formula, symmetry, theory, remark, result, experiment
C9H15NO4, "P-1, No. 2", r2SCAN+rVV10 shifted to the HSE06 gap, -, photon energy hν at the 1 per micron onset of direct absorption 5.15 eV; calculated absorption onset relative to the band gap 0.01 eV; photon energy hν at the 10 per micron onset of direct absorption 5.15 eV; coefficient of direct absorption for 589 nm light 0.00 per μm; theoretical maximum power conversion efficiency of a 0.5 μm thick solar cell from direct absorption 0.0 %, -
HfCoRu2B, "P4/mmm, No. 123", r2SCAN meta-GGA, -, volume-normalized absorption cross section of a small nanosphere in water (400–700 nm) 7.5 μm²/μm³; volume-normalized absorption cross section of a small nanosphere in water (700–1350 nm) 4.4 μm²/μm³, -
RbH2PO4, "I-42d, No. 122", r2SCAN shifted to the HSE06 gap, -, index of refraction at 589 nm for light polarized perpendicular to the c-axis 1.55; index of refraction along c at a wavelength of 589 nm 1.50, "refractive index = 1.4941 (at 1000 nm, in the basal plane), refractive index = 1.47 (at 1064.2 nm, along c, 298 K)"
VAgAu4, "Pmmm, No. 47", r2SCAN meta-GGA, -, logarithmic volume derivative of the magnetic moment 0.80; incompressibility K 134 GPa, -
Na3Li3CoBr8, "R-3m, No. 166", r2SCAN+U+rVV10, -, ⟨q_Bader⟩(Na) 0.87 e; ⟨q_Bader⟩(Li) 0.91 e; ⟨q_Bader⟩(Co) 1.15 e; ⟨q_Bader⟩(Br) -0.81 e, -
Mg6GaSi, "Amm2, No. 38", r2SCAN meta-GGA, -, volume-normalized absorption cross section of a small nanosphere in water (400–700 nm) 8.4 μm²/μm³; volume-normalized absorption cross section of a small nanosphere in water (700–1350 nm) 3.2 μm²/μm³, -
Zr4NiGe, "P4/mcc, No. 124", r2SCAN meta-GGA, -, volume magnetization μ_0M 0.029 T; spin polarization at the Fermi level -12 %, -
Hf2Rh3Zn, "P-3m1, No. 164", r2SCAN meta-GGA, elastically unstable, elastic modulus c11 252 GPa; elastic modulus c12 191 GPa; elastic modulus c13 142 GPa; elastic modulus c33 299 GPa; elastic modulus c44 0.2 GPa; elastic modulus c14 55.6 GPa, -
C17H14ClNO5, "P-1, No. 2", r2SCAN with spin–orbit coupling, -, spin-splitting energy ΔE (VB) 0.00 meV; valence-band spin-splitting coefficient α 0.00 eV Å; spin splitting of the conduction band 0.00 meV; spin-splitting strength α in the conduction band 0.00 eV Å, -
AgCu2PdCl6, "P-1, No. 2", r2SCAN+U+rVV10, -, Cl 3p electron count per atom (filled states) 5.5; DOS-weighted average of E − E_F over occupied Cl 3p states -3.71 eV, -
La2Ni4GaSn3, "P-4m2, No. 115", r2SCAN meta-GGA, -, bare intraband plasma frequency ħω_p 4.06 eV; smallest principal value of unscreened ħω_p 3.24 eV; lowest volume plasmon energy E_p 13.48 eV; −Re(ε)/Im(ε) at a wavelength of 633 nm 0.19; opaque-surface solar absorptance α_sol 44 %; VLT (10 nm film) 38 %, -
RbMnBr3, "P6_3/mmc, No. 194", r2SCAN+U+rVV10, -, logarithmic volume derivative of the magnetic moment 0.06; incompressibility K 19.5 GPa, -
Y2Ir3AuGa4, P-4m2, r2SCAN meta-GGA, -, Y 4d electron count per atom (filled states) 1.9; DOS-weighted average of E − E_F over occupied Y 4d states -2.94 eV; Ir 5d electron count per atom (filled states) 8.1; DOS-weighted average of E − E_F over occupied Ir 5d states -2.74 eV; Au 5d electron count per atom (filled states) 9.5; DOS-weighted average of E − E_F over occupied Au 5d states -5.60 eV, -
CeScSi-type GdTiGe, -, r2SCAN meta-GGA, -, wavelength of the dip in reflectivity 430 nm; dip reflectance 39 %, -
LaAg2Zn9, R-3m, r2SCAN meta-GGA, -, R(450 nm) 67 %; R(550 nm) 68 %; R(633 nm) 67 %; R(650 nm) 67 %, -
Ba3CeFe2O8, "P-3m1, No. 164", r2SCAN+U, -, Ba 5p electron count per atom (filled states) 5.9; centre of gravity of the occupied Ba 5p states with respect to the top of the valence band -11.41 eV; Ce 5d electron count per atom (filled states) 1.6; centre of gravity of the occupied Ce 5d states with respect to the top of the valence band -3.22 eV; Ce 4f electron count per atom (filled states) 0.9; centre of gravity of the occupied Ce 4f states with respect to the top of the valence band -1.70 eV, -